{"compound": "nickel monosilicide", "space_group": "Pnma", "system": "random distribution of F on the Si sublattice, 3.1 defects per 100 lattice sites, i.e. 6% of the Si sublattice", "method": "r²SCAN on PBEsol geometries", "remark": "a cell changed shape, which a film might not allow", "approximate relative contribution of nickel to the PDOS at EF [%]": 82, "approximate relative contribution of silicon to the PDOS at EF [%]": 17, "approximate relative contribution of fluorine to the PDOS at EF [%]": 2}
{"compound": "aluminum", "space_group": "Fm-3m", "system": "random distribution of Nb on the Al sublattice, concentration of 2.9 per 100 host sites", "method": "r²SCAN on PBEsol geometries", "approximate relative contribution of aluminum to the PDOS at EF [%]": 75, "approximate relative contribution of niobium to the PDOS at EF [%]": 25}
{"compound": "rhodium metal", "space_group": "Fm-3m", "system": "random distribution of Mg on the Rh sublattice, concentration of 5.8 per 100 host sites", "method": "r²SCAN on PBEsol geometries", "approximate relative contribution of rhodium to the PDOS at EF [%]": 100, "approximate relative contribution of magnesium to the PDOS at EF [%]": 0.0}